Calculated properties

formula  space group  theory  result
Ag3Hf3HgMg2Ti3  Cmm2  MACE-MPA-0 (machine-learned potential)  G_Hill 36.92 GPa; modulus of elasticity (Hill average) 96.23 GPa; highest phonon frequency at q = 0 for the cell used in the calculation 225.4 1/cm; energy relative to the composition-weighted average of MgHfTiAg and HgHfTiAg in their P4mm forms -22.57 meV per atom; ν_VRH 0.303; longitudinal acoustic velocity (polycrystalline average) 3.847 km s⁻¹
H3Na2Rb  Immm  MACE-MPA-0 (machine-learned potential)  G_Hill 11.81 GPa; modulus of elasticity (Hill average) 29.03 GPa; ν_VRH 0.229; longitudinal acoustic velocity (polycrystalline average) 4.087 km s⁻¹; transverse acoustic velocity vT in polycrystalline form 2.422 km s⁻¹; Debye temperature derived from elastic moduli 302.0 K
MgPd2Y3  P4/mmm  SevenNet-l3i5 (machine-learned potential)  G_Hill 16.01 GPa; modulus of elasticity (Hill average) 44.18 GPa; elastic stiffness constant C11 95.49 GPa; elastic stiffness constant C12 54.75 GPa; elastic stiffness constant C13 48.76 GPa; elastic stiffness constant C33 67.29 GPa
F6Mn2Sr  P-31m  DFT (PBEsol)  G_Hill 21.89 GPa; modulus of elasticity (Hill average) 59.12 GPa; elastic stiffness constant C11 100.5 GPa; elastic stiffness constant C12 60.08 GPa; elastic stiffness constant C13 54.57 GPa; elastic stiffness constant C33 69.80 GPa